Simulation summary

gas-phase reaction Ge(tBu)4 → GeH(tBu)3 + Me2C=CH2 by ωB97M(2)//PBE0-D3(BJ) (remark: not checked against measurements) => H$_{TS}$ − H$_{reactants}$ at 298 K, single step 399.4 kJ/mol